First-principles data

- amorphous InGaZnO4 of low density (4.75 g/cm³), Zn atom (neighbours O at 1.83, 1.85 and 2.40 Å; nearest metal In at 2.80 Å; 2.42 Å from the defect) at an O vacancy holding one H (charge 0; as H on metal; the missing O was bonded to 2 In and 1 Zn; nearest metals In at 1.6 Å, Zn at 2.4 Å, In at 2.4 Å, Ga at 3.0 Å and In at 3.7 Å): r2SCAN (remark: a learned potential made the glass; it may ionize in a larger cell; this form is never the stable one in HSE06) s contribution to the local spin moment in the PAW sphere 0.028 electrons, on-site p spin magnetisation within the PAW radius 0.045 electrons, d component of the site-projected spin magnetisation (PAW sphere) 0.022 electrons